Simulation summary

defect complex of an oxygen vacancy and an added hydrogen atom near the a-ZrO2/a-Al2O3 heterointerface, 5.2 Å into the amorphous Al2O3 from interface 1
functional: r2SCAN meta-GGA
remark: one site in one model; a metastable level in HSE06; includes a wider rearrangement of the stack; its depth differs with its charge; the same calculation in HSE06 missed its lab check
transition level above valence band of amorphous ZrO2 (0/-1): 3.38 eV

monoclinic HfO2, scandium-hydrogen pair (Sc_Hf–H_i), charge +1, spin 1/2, about C1 symmetry, nucleus: Sc with 7 O at 2.10 to 2.27 Å and 1 H at 2.27 Å, part of the defect, 2.27 Å from the atom with the most spin
functional: DD-PBE0 on HSE06 geometries
remark: transition-metal guests' couplings missed their lab check
isotropic ⁴⁵Sc hyperfine coupling a: -9.76 MHz
axial ⁴⁵Sc hyperfine coupling b (A∥ = a + 2b): -0.30 MHz